DFT results

Within HSE06@PBE, monoclinic Sn5Ge3O8 (space group Cm) is found to have a calculated E_g^dir of 2.223 eV. Within LDA, ZnSiN2 (space group P21/c) (-0.5% biaxial strain in the (001) plane) is found to have a calculated E_g^dir of 3.718 eV.